Relaxed structures from a DFT study of HCOO adsorbed on Rh(211) precovered with 1.7 (EtCp) per nm²

They can include metastable forms and reference structures, such as a clean host or a free molecule. Learned potentials proposed many of the starting structures, and made any amorphous part.

A slab (C22H28O2Rh120), relaxed in rev-vdW-DF2 with the first 60 atoms held:
172
Lattice="13.4753 0 0 -2.6951 13.2031 0 0 0 25" pbc="T T F"
Rh 6.738 0 6
Rh -0.27 1.32 6
Rh 6.199 2.641 6
Rh -0.808 3.961 6
Rh 5.66 5.281 6
Rh -1.347 6.601 6
Rh 5.121 7.922 6
Rh -1.887 9.242 6
Rh 4.582 10.562 6
Rh -2.426 11.883 6
Rh 2.156 0.44 6.778
Rh 8.624 1.76 6.778
Rh 1.617 3.081 6.778
Rh 8.085 4.401 6.778
Rh 1.078 5.721 6.778
Rh 7.546 7.042 6.778
Rh 0.539 8.362 6.778
Rh 7.007 9.682 6.778
Rh 0 11.002 6.778
Rh 6.468 12.323 6.778
Rh 11.05 0.88 7.556
Rh 4.043 2.2 7.556
Rh 10.511 3.521 7.556
Rh 3.504 4.841 7.556
Rh 9.972 6.161 7.556
Rh 2.965 7.482 7.556
Rh 9.433 8.802 7.556
Rh 2.426 10.122 7.556
Rh 8.894 11.443 7.556
Rh 1.887 12.763 7.556
Rh 0 0 8.334
Rh 6.468 1.32 8.334
Rh -0.539 2.641 8.334
Rh 5.929 3.961 8.334
Rh -1.078 5.281 8.334
Rh 5.39 6.601 8.334
Rh -1.617 7.922 8.334
Rh 4.851 9.242 8.334
Rh -2.156 10.562 8.334
Rh 4.312 11.883 8.334
Rh 8.894 0.44 9.112
Rh 1.887 1.76 9.112
Rh 8.355 3.081 9.112
Rh 1.347 4.401 9.112
Rh 7.816 5.721 9.112
Rh 0.808 7.042 9.112
Rh 7.277 8.362 9.112
Rh 0.27 9.682 9.112
Rh 6.738 11.002 9.112
Rh -0.269 12.323 9.112
Rh 4.312 0.88 9.89
Rh 10.78 2.2 9.89
Rh 3.773 3.521 9.89
Rh 10.241 4.841 9.89
Rh 3.234 6.161 9.89
Rh 9.702 7.482 9.89
Rh 2.695 8.802 9.89
Rh 9.163 10.122 9.89
Rh 2.156 11.443 9.89
Rh 8.624 12.763 9.89
Rh 13.192 1.318 10.654
Rh 6.182 2.638 10.662
Rh 12.648 3.961 10.668
Rh 5.644 5.278 10.66
Rh 12.116 6.598 10.662
Rh 5.106 7.916 10.66
Rh 11.572 9.235 10.662
Rh 4.563 10.562 10.66
Rh 11.03 11.882 10.655
Rh 4.025 13.2 10.654
Rh 2.136 0.438 11.392
Rh 8.601 1.748 11.435
Rh 1.594 3.085 11.4
Rh 8.064 4.398 11.425
Rh 1.064 5.727 11.413
Rh 7.537 7.025 11.405
Rh 0.527 8.347 11.412
Rh 6.986 9.679 11.392
Rh -0.024 10.99 11.397
Rh 6.439 12.34 11.428
Rh 11.047 0.884 12.182
Rh 4.038 2.206 12.214
Rh 10.511 3.529 12.217
Rh 3.51 4.839 12.227
Rh 9.978 6.157 12.19
Rh 2.966 7.475 12.19
Rh 9.441 8.798 12.193
Rh 2.429 10.112 12.199
Rh 8.889 11.456 12.194
Rh 1.879 12.777 12.206
Rh -0.001 0.01 13.037
Rh 6.463 1.314 13.017
Rh -0.538 2.635 13.028
Rh 5.929 3.97 13.024
Rh -1.077 5.285 13.039
Rh 5.393 6.608 13.027
Rh -1.614 7.921 13.032
Rh 4.838 9.235 13.023
Rh 11.315 10.574 13.029
Rh 4.301 11.88 13.025
Rh 1.865 1.745 13.695
Rh 8.333 3.074 13.671
Rh 1.328 4.372 13.679
Rh 7.241 8.381 13.668
Rh 0.234 9.705 13.677
Rh 6.709 10.969 13.666
Rh -0.295 12.325 13.692
Rh 7.75 5.724 13.823
Rh 0.749 7.029 13.824
Rh 8.84 0.418 13.901
Rh 10.781 2.185 14.442
Rh 9.117 10.114 14.399
Rh 2.089 11.441 14.408
Rh 4.284 0.848 14.459
Rh 3.734 3.506 14.453
Rh 10.168 4.843 14.481
Rh 3.178 6.145 14.457
Rh 9.622 7.491 14.458
Rh 2.614 8.803 14.473
Rh 8.582 12.718 14.471
C 8.779 1.089 16.037
H 0.109 1.541 15.984
C 7.859 5.823 15.975
C 0.906 7.029 15.981
H 5.414 9.398 16.042
C 6.132 12.863 15.987
H 5.265 12.211 16.106
H 7.861 1.66 16.192
C 8.933 4.849 16.264
H 6.821 5.607 16.257
C 1.99 6.061 16.26
H -0.126 6.792 16.26
C 8.453 7.151 16.252
C 1.486 8.36 16.271
C 7.512 12.448 16.312
C 10.129 1.599 16.356
H 10.091 9.857 16.411
C 11 0.427 16.543
O 4.439 1.12 16.528
O 3.908 3.333 16.534
H 1.808 5.022 16.542
H 7.843 8.017 16.51
H 8.71 3.833 16.583
C 10.143 5.563 16.563
C 3.191 6.783 16.564
C 9.845 7.006 16.587
C 2.883 8.221 16.594
H 0.874 9.214 16.57
H 7.737 11.472 16.747
H 11.711 8.002 16.911
C -0.251 1.611 17.025
H 10.266 2.486 16.985
H 4.069 6.347 17.043
C 4.208 2.232 17.085
H 12.732 2.59 17.136
H 11.017 5.143 17.069
C 5.2 9.169 17.1
H 3.307 10.233 17.174
H 10.103 12.699 17.216
C 12.274 0.457 17.346
H 5.609 8.169 17.313
C 10.7 7.984 17.352
C 3.696 9.22 17.375
C 10.16 9.408 17.431
H 0.623 1.592 17.693
H 5.735 9.894 17.733
H 9.162 9.446 17.893
H 10.833 10.055 18.012
H 4.28 2.247 18.192
H 11.986 0.511 18.416
H 10.827 7.588 18.38
H 3.52 9.028 18.453

A slab (C22H28O2Rh120), relaxed in rev-vdW-DF2 with the first 60 atoms held:
172
Lattice="13.4753 0 0 -2.6951 13.2031 0 0 0 25" pbc="T T F"
Rh 6.738 0 6
Rh -0.27 1.32 6
Rh 6.199 2.641 6
Rh -0.808 3.961 6
Rh 5.66 5.281 6
Rh -1.347 6.601 6
Rh 5.121 7.922 6
Rh -1.887 9.242 6
Rh 4.582 10.562 6
Rh -2.426 11.883 6
Rh 2.156 0.44 6.778
Rh 8.624 1.76 6.778
Rh 1.617 3.081 6.778
Rh 8.085 4.401 6.778
Rh 1.078 5.721 6.778
Rh 7.546 7.042 6.778
Rh 0.539 8.362 6.778
Rh 7.007 9.682 6.778
Rh 0 11.002 6.778
Rh 6.468 12.323 6.778
Rh 11.05 0.88 7.556
Rh 4.043 2.2 7.556
Rh 10.511 3.521 7.556
Rh 3.504 4.841 7.556
Rh 9.972 6.161 7.556
Rh 2.965 7.482 7.556
Rh 9.433 8.802 7.556
Rh 2.426 10.122 7.556
Rh 8.894 11.443 7.556
Rh 1.887 12.763 7.556
Rh 0 0 8.334
Rh 6.468 1.32 8.334
Rh -0.539 2.641 8.334
Rh 5.929 3.961 8.334
Rh -1.078 5.281 8.334
Rh 5.39 6.601 8.334
Rh -1.617 7.922 8.334
Rh 4.851 9.242 8.334
Rh -2.156 10.562 8.334
Rh 4.312 11.883 8.334
Rh 8.894 0.44 9.112
Rh 1.887 1.76 9.112
Rh 8.355 3.081 9.112
Rh 1.347 4.401 9.112
Rh 7.816 5.721 9.112
Rh 0.808 7.042 9.112
Rh 7.277 8.362 9.112
Rh 0.27 9.682 9.112
Rh 6.738 11.002 9.112
Rh -0.269 12.323 9.112
Rh 4.312 0.88 9.89
Rh 10.78 2.2 9.89
Rh 3.773 3.521 9.89
Rh 10.241 4.841 9.89
Rh 3.234 6.161 9.89
Rh 9.702 7.482 9.89
Rh 2.695 8.802 9.89
Rh 9.163 10.122 9.89
Rh 2.156 11.443 9.89
Rh 8.624 12.763 9.89
Rh 13.192 1.318 10.654
Rh 6.182 2.638 10.662
Rh 12.648 3.961 10.668
Rh 5.644 5.278 10.66
Rh 12.116 6.598 10.663
Rh 5.106 7.917 10.66
Rh 11.572 9.235 10.662
Rh 4.563 10.562 10.659
Rh 11.03 11.881 10.655
Rh 4.025 13.2 10.653
Rh 2.137 0.438 11.392
Rh 8.601 1.748 11.435
Rh 1.595 3.085 11.399
Rh 8.063 4.398 11.425
Rh 1.063 5.727 11.414
Rh 7.537 7.025 11.406
Rh 0.527 8.347 11.413
Rh 6.987 9.679 11.393
Rh -0.025 10.989 11.397
Rh 6.441 12.341 11.428
Rh 11.048 0.885 12.182
Rh 4.038 2.206 12.215
Rh 10.51 3.529 12.217
Rh 3.509 4.839 12.226
Rh 9.977 6.158 12.19
Rh 2.966 7.476 12.187
Rh 9.44 8.797 12.194
Rh 2.428 10.114 12.197
Rh 8.889 11.456 12.194
Rh 1.878 12.773 12.209
Rh -0.001 0.011 13.036
Rh 6.464 1.313 13.017
Rh -0.538 2.635 13.027
Rh 5.929 3.97 13.024
Rh -1.077 5.285 13.04
Rh 5.393 6.609 13.026
Rh -1.615 7.92 13.033
Rh 4.839 9.236 13.026
Rh 11.314 10.573 13.03
Rh 4.306 11.881 13.019
Rh 1.865 1.746 13.694
Rh 8.332 3.075 13.671
Rh 1.328 4.373 13.679
Rh 7.238 8.382 13.67
Rh 0.232 9.704 13.677
Rh 6.708 10.968 13.668
Rh -0.297 12.324 13.691
Rh 7.749 5.724 13.823
Rh 0.747 7.026 13.837
Rh 8.843 0.418 13.9
Rh 10.783 2.186 14.442
Rh 9.117 10.114 14.399
Rh 2.095 11.445 14.41
Rh 4.283 0.85 14.458
Rh 3.734 3.507 14.452
Rh 10.167 4.844 14.481
Rh 3.18 6.146 14.452
Rh 9.618 7.491 14.46
Rh 2.611 8.799 14.462
Rh 8.586 12.719 14.47
C 8.784 1.092 16.039
H 0.121 1.541 15.979
C 7.854 5.821 15.974
C 0.935 7.035 15.996
C 6.143 12.866 15.987
H 5.28 12.211 16.103
H 7.864 1.66 16.193
C 8.928 4.847 16.263
H 6.817 5.604 16.256
C 2.032 6.079 16.271
H -0.092 6.79 16.288
C 8.447 7.148 16.254
C 1.503 8.375 16.277
C 7.524 12.455 16.313
C 10.133 1.605 16.358
H 10.097 9.853 16.414
H 3.068 11.114 16.439
C 11.008 0.437 16.544
O 4.446 1.117 16.528
O 3.915 3.33 16.533
C 3.23 6.818 16.545
H 7.833 8.013 16.513
H 8.705 3.83 16.58
H 1.863 5.043 16.569
C 10.138 5.56 16.563
C 9.84 7.003 16.589
C 2.907 8.254 16.579
H 0.878 9.224 16.56
H 4.767 9.275 16.827
H 7.751 11.48 16.752
H 11.71 7.99 16.909
C -0.241 1.62 17.018
H 10.268 2.493 16.986
H 4.124 6.404 17.015
C 4.218 2.23 17.084
H 12.744 2.601 17.12
H 11.011 5.141 17.07
H 10.111 12.71 17.222
C 12.283 0.469 17.346
C 3.776 9.24 17.318
C 10.7 7.978 17.353
C 10.17 9.405 17.433
C 3.207 10.649 17.444
H 0.632 1.605 17.688
H 9.174 9.449 17.901
H 2.229 10.658 17.948
H 10.85 10.048 18.011
H 3.885 11.305 18.008
H 4.297 2.246 18.19
H 3.957 8.833 18.332
H 11.994 0.531 18.416
H 10.827 7.581 18.38

A slab (C22H28O2Rh120), relaxed in rev-vdW-DF2 with the first 60 atoms held:
172
Lattice="13.4753 0 0 -2.6951 13.2031 0 0 0 25" pbc="T T F"
Rh 6.738 0 6
Rh -0.27 1.32 6
Rh 6.199 2.641 6
Rh -0.808 3.961 6
Rh 5.66 5.281 6
Rh -1.347 6.601 6
Rh 5.121 7.922 6
Rh -1.887 9.242 6
Rh 4.582 10.562 6
Rh -2.426 11.883 6
Rh 2.156 0.44 6.778
Rh 8.624 1.76 6.778
Rh 1.617 3.081 6.778
Rh 8.085 4.401 6.778
Rh 1.078 5.721 6.778
Rh 7.546 7.042 6.778
Rh 0.539 8.362 6.778
Rh 7.007 9.682 6.778
Rh 0 11.002 6.778
Rh 6.468 12.323 6.778
Rh 11.05 0.88 7.556
Rh 4.043 2.2 7.556
Rh 10.511 3.521 7.556
Rh 3.504 4.841 7.556
Rh 9.972 6.161 7.556
Rh 2.965 7.482 7.556
Rh 9.433 8.802 7.556
Rh 2.426 10.122 7.556
Rh 8.894 11.443 7.556
Rh 1.887 12.763 7.556
Rh 0 0 8.334
Rh 6.468 1.32 8.334
Rh -0.539 2.641 8.334
Rh 5.929 3.961 8.334
Rh -1.078 5.281 8.334
Rh 5.39 6.601 8.334
Rh -1.617 7.922 8.334
Rh 4.851 9.242 8.334
Rh -2.156 10.562 8.334
Rh 4.312 11.883 8.334
Rh 8.894 0.44 9.112
Rh 1.887 1.76 9.112
Rh 8.355 3.081 9.112
Rh 1.347 4.401 9.112
Rh 7.816 5.721 9.112
Rh 0.808 7.042 9.112
Rh 7.277 8.362 9.112
Rh 0.27 9.682 9.112
Rh 6.738 11.002 9.112
Rh -0.269 12.323 9.112
Rh 4.312 0.88 9.89
Rh 10.78 2.2 9.89
Rh 3.773 3.521 9.89
Rh 10.241 4.841 9.89
Rh 3.234 6.161 9.89
Rh 9.702 7.482 9.89
Rh 2.695 8.802 9.89
Rh 9.163 10.122 9.89
Rh 2.156 11.443 9.89
Rh 8.624 12.763 9.89
Rh 13.185 1.321 10.658
Rh 6.183 2.639 10.652
Rh 12.654 3.961 10.663
Rh 5.643 5.281 10.667
Rh 12.113 6.598 10.666
Rh 5.11 7.918 10.661
Rh 11.575 9.235 10.664
Rh 4.564 10.554 10.659
Rh 11.03 11.88 10.655
Rh 4.021 13.201 10.655
Rh 2.129 0.439 11.392
Rh 8.596 1.777 11.427
Rh 1.595 3.085 11.399
Rh 8.064 4.389 11.432
Rh 1.057 5.728 11.421
Rh 7.538 7.039 11.418
Rh 0.528 8.345 11.413
Rh 6.997 9.664 11.407
Rh -0.016 10.992 11.39
Rh 6.438 12.316 11.399
Rh 11.044 0.891 12.192
Rh 4.034 2.208 12.21
Rh 10.511 3.523 12.188
Rh 3.507 4.84 12.226
Rh 9.976 6.167 12.218
Rh 2.967 7.476 12.188
Rh 9.44 8.798 12.191
Rh 2.433 10.108 12.197
Rh 8.898 11.435 12.19
Rh 1.876 12.776 12.205
Rh 0.003 0.007 13.037
Rh 6.459 1.321 13.005
Rh 12.931 2.642 13.041
Rh 5.923 3.96 13.012
Rh -1.078 5.285 13.037
Rh 5.398 6.613 13.027
Rh -1.616 7.926 13.04
Rh 4.851 9.238 13.029
Rh -2.157 10.57 13.028
Rh 4.297 11.876 13.026
Rh 8.864 0.403 13.665
Rh 1.862 1.748 13.694
Rh 1.327 4.375 13.682
Rh 7.795 5.715 13.671
Rh 0.238 9.704 13.67
Rh 6.7 11.017 13.672
Rh -0.294 12.324 13.688
Rh 0.754 7.041 13.841
Rh 7.21 8.363 13.833
Rh 8.293 3.058 13.891
Rh 3.184 6.151 14.449
Rh 2.094 11.444 14.405
Rh 8.58 12.753 14.396
Rh 4.28 0.851 14.456
Rh 10.723 2.151 14.479
Rh 3.735 3.506 14.451
Rh 10.233 4.817 14.454
Rh 9.634 7.478 14.477
Rh 2.626 8.813 14.479
Rh 9.086 10.128 14.454
C 8.22 2.278 15.96
C 8.21 3.708 16.024
C 0.966 7.072 16.008
C 7.346 8.464 15.987
H 7.339 1.642 16.065
H -0.492 4.096 16.105
H 7.306 4.303 16.175
C 9.587 1.826 16.289
C 2.035 6.082 16.27
H -0.069 6.858 16.299
C 8.412 7.479 16.269
H 6.309 8.26 16.278
C 1.559 8.403 16.316
H -0.171 9.672 16.257
C 7.954 9.787 16.264
C 9.57 4.182 16.358
H 9.659 12.47 16.374
O 4.478 1.134 16.522
C 10.405 2.982 16.55
O 3.956 3.348 16.529
H 1.841 5.046 16.549
H 7.352 10.656 16.536
H 8.183 6.463 16.586
C 3.256 6.78 16.553
C 2.965 8.212 16.568
C 9.631 8.18 16.558
C 9.35 9.626 16.58
H 9.785 0.836 16.705
H 11.245 10.573 16.844
C 0.725 9.518 16.892
H 1.29 10.467 16.863
H 9.717 5.057 17.002
H 4.143 6.332 17.003
H 3.614 8.952 17.042
C 4.265 2.249 17.08
C 12.619 4.113 17.146
H 10.504 7.754 17.059
H 12.169 1.998 17.239
H 12.134 5.088 17.314
C 10.246 10.59 17.315
C 11.651 2.959 17.393
C 9.747 12.028 17.395
H 0.007 4.047 17.825
H 8.766 12.098 17.888
H 10.457 12.66 17.949
H 4.366 2.269 18.183
C 0.292 9.215 18.335
H 10.389 10.199 18.342
H -0.319 8.3 18.381
H 11.332 2.973 18.456
H -0.303 10.044 18.744
H 1.169 9.068 18.983
